Computed values

The (833) surface of Mo (Im-3m) (unreconstructed, vicinal to (211)) was studied in LDA on rescaled PBEsol geometries (remark: not checked against measurements), where its work function equals 4.27 eV. As measured, Mo (Im-3m) has a work function of 4.6 eV (approximate value).
Within binary-encounter-Bethe (BEB) theory on Hartree-Fock orbitals with an ωB97M-V threshold, gaseous N2H (name: diazenyl radical) (remark: not checked against measurements) is found to have an energy of the electron-impact ionisation cross-section maximum of 90 eV.